Simulation summary

YBiHf2O8 (space group P2)
functional: r2SCAN
E_f: -2.96 eV per atom

La3MnN5 (space group I4/mcm)
functional: r2SCAN
shear elastic modulus: 68 GPa
Young's modulus: 174 GPa

ZnWO4 (010)/SiO2 (001) [I-42d]
functional: r²SCAN+rVV10 with HSE06 band edges
ΔEv (ZnWO4 relative to SiO2): -0.0604 eV
ΔEc (ZnWO4 relative to SiO2): -3.54 eV

CaS (100)/RuAs2 (010) stack, lattice match 2
functional: r²SCAN+rVV10
work of separation: 0.410 J/m²
shortest distance across the interface: 2.42 Å
interface dipole: -1.44 eV